DFT results

| compound | method | longitudinal wave speed cL in a polycrystal [km/s] | transverse elastic wave velocity in the polycrystal [km/s] | elastic-constant Debye temperature TD [K] |
|---|---|---|---|---|
| pyrochlore scandium pyrosilicate | SevenNet-0 (machine-learned potential) | 10.17 | 5.818 | 913.4 |